Calculated properties

- tetragonal MoTiY$_{2}$O$_{8}$ (I-4, no. 82): AM05 mean atomic volume 12.0 Å3/atom
- Ni8Ga (I4/mmm): GGA-PBEsol C$_{13}$ 181.5 GPa, C$_{33}$ 297.5 GPa, C$_{44}$ 133.5 GPa, maximum local spin moment 0.427 Bohr magnetons, Poisson's ratio (Hill) 0.312, aggregate compressional wave velocity V$_{P}$ 6.085 km/s
- orthorhombic CrTiSi$_{4}$C$_{6}$ (Pmm2, no. 25): r²SCAN crystal density 3.596 g/cm³, average distance from each atom to its closest neighbor 1.905 angstrom, lattice parameter a 3.124 angstrom, b-axis length 3.126 angstrom, lattice parameter c 13.45 angstrom, mean bond length between the Cr site and its 4 nearest neighbours 1.934 angstrom
- 27R-silicon carbide (R3m, no. 160), +0.8% (0001) biaxial strain: HSEsol theoretical E$_{g}$ 2.83 eV; vs expt.: unstrained SiC (4H, P63mc): band gap = 3.27 eV (indirect, exciton gap)